crystal, functional, remark, "enthalpy of activation at 298 K (singlet pathway, from separated reactants) [kJ mol⁻¹]"
gas-phase ligand exchange WH2Cp2 + Al(CH3)3 → WH2(CH3)Cp + Al(CH3)2Cp, PW6B95-D3(BJ)//ωB97X-D3(BJ), "not checked against measurements; the saddle lies below the separated products; part of the path wasn't followed, so the barrier may be higher", 132.7